## Ta [Im-3m], He migration by the interstitial mechanism, under 1 bar of He, as if the solution stayed dilute and no compound formed
r2SCAN + harmonic transition-state theory results
remark: not checked against measurements; rough, as the barrier is comparable to kT
log10 permeability in atoms/(m·s) at 100 °C: -31.5
log10 permeability in atoms/(m·s) at 400 °C: -10.2
log10 permeability in atoms/(m·s) at 800 °C: -0.3

## platinum [Fm-3m, #225], S_{i} migration, under 1 bar of S2, as if the solution stayed dilute and no compound formed
r2SCAN + harmonic transition-state theory results
remark: not checked against measurements; run without spin, though r2SCAN would give the crystal moments; the small cell strains the interstitial, raising its energy; the small cell strains the saddle, raising its energy
log10 permeability in atoms/(m·s) at 100 °C: -20.9
log10 permeability in atoms/(m·s) at 400 °C: -3.8
log10 permeability in atoms/(m·s) at 800 °C: 4.1